[HSE] CuAlF6 (space group R-3), (11-20) surface, 4.8 Å film: calculated smallest direct gap = 2.445 eV, largest spin moment on one atom = 0.003 μB
[GGA-PBEsol] CuBiO3, (100)-oriented slab, ≈10-Å-thick layer with the outermost Bi substituted by As, indices in the ordered crystal's lattice basis (remark: doubtful: the gap is so narrow that the bands may be crossed or inverted): calculated smallest direct gap = 0.070 eV
[HSE] (010)-oriented ZnGePAs surface (space group Cc, No. 9), slab thickness = 11.8 Å: calculated smallest direct gap = 1.738 eV
[rSCAN] K2Pb2AsSb (space group P3m1): calculated smallest direct gap = 0.653 eV
[GGA-PBEsol] SrCo4Ge6, (001)-oriented slab, ca. 8 Å thick, in the ordered crystal's own setting (remark: doubtful: the gap is so narrow that the bands may be crossed or inverted): calculated smallest direct gap = 0.108 eV
[SCAN+rVV10] MgSb2F8 (space group C2/m, No. 12): calculated smallest direct gap = 5.335 eV
[HSEsol] CsZnInCl6 (space group P312), (11-20) surface, 9.7 Å film: calculated smallest direct gap = 4.865 eV
[HSE12s+SOC] AlB2P2As (space group C2), (100) surface, 15.4 Å film: calculated smallest direct gap = 1.116 eV
[N12-SX] Cu2GaAsSe4 (space group I-42m, No. 121): calculated smallest direct gap = 1.086 eV
[r2SCAN+SOC] RbIn4I5 (space group I4/m), (100) surface, 10.9 Å film: calculated smallest direct gap = 2.356 eV
[r²SCAN] (010)-oriented ordered In0.2Ga0.2Al0.6As surface (space group Cm, No. 8), slab thickness = 4.1 Å: calculated smallest direct gap = 2.301 eV
[HISS] Sn2Ge3Se2Te3 (space group R3m), (11-20) surface, 8.3 Å film: calculated smallest direct gap = 1.417 eV
[GAM] CsCu2Cl2I (space group P21/m), (100) surface, 7.1 Å film: calculated smallest direct gap = 2.187 eV
[HSE] (010)-oriented Cd2HgTe3 surface (space group Pmn21, No. 31), slab thickness = 13.8 Å: calculated smallest direct gap = 1.756 eV
[HISS+SOC] (11-20)-oriented ordered In0.5Al0.5As0.5Sb0.5 surface (space group P3m1, No. 156), slab thickness = 6.5 Å: calculated smallest direct gap = 1.352 eV
[HSE] (010)-oriented ordered PbSe0.6Te0.4 surface (space group Immm, No. 71), slab thickness = 12.5 Å: calculated smallest direct gap = 1.333 eV
[HSEsol] (11-20)-oriented MgCd2STe2 surface (space group P3m1, No. 156), slab thickness = 11.0 Å: calculated smallest direct gap = 2.235 eV
[HISS] SrSiV2O8 (space group P-3), (10-10) surface, 9.2 Å film: calculated smallest direct gap = 5.466 eV
[r²SCAN] GaAl2P2Sb (space group Cm, No. 8): calculated smallest direct gap = 1.126 eV
[HISS] (001)-oriented NaCdSbS3 surface (space group C2/c, No. 15), slab thickness = 16.5 Å: calculated smallest direct gap = 3.233 eV
[r2SCAN+D3(BJ)] (001)-oriented ordered In0.5Ga0.5AlO3 surface (space group C2/c, No. 15), slab thickness = 5.2 Å: calculated smallest direct gap = 2.042 eV
[LDA] perovskite YGaO3: calculated smallest direct gap = 3.931 eV
[HSE] (100)-oriented MgZn2Te3 surface (space group I-4m2, No. 119), slab thickness = 4.4 Å: calculated smallest direct gap = 3.199 eV
[HSE06+D3] LuH2Br (space group R-3m, No. 166): calculated smallest direct gap = 2.793 eV
[optB88-vdW] GaVO4 (space group C2/m), (001) surface, 6.2 Å film: calculated smallest direct gap = 2.519 eV
[HISS] Rb3Li2I5 (space group Immm), (010) surface, 12.2 Å film: calculated smallest direct gap = 4.657 eV
[HSE] GeSi3 (space group P-4m2), (100) surface, 13.6 Å film, hydrogen-capped: calculated smallest direct gap = 1.423 eV
[HSE] (010)-oriented Y2ScAlO6 surface (space group P21/c, No. 14), slab thickness = 11.1 Å: calculated smallest direct gap = 4.981 eV
[rVV10] SnTeS4 (space group C2/m, No. 12), two-dimensional structure, 5L: calculated smallest direct gap = 0.802 eV
[HISS] InSe3 (space group P1, No. 1): calculated smallest direct gap = 2.011 eV
[rMS-RPBEl] (010)-oriented BaMgSi surface (space group Pnma, No. 62), slab thickness = 7.1 Å: calculated smallest direct gap = 0.452 eV
[HSEsol] CsHg2GaTe4 (space group I222): calculated smallest direct gap = 1.988 eV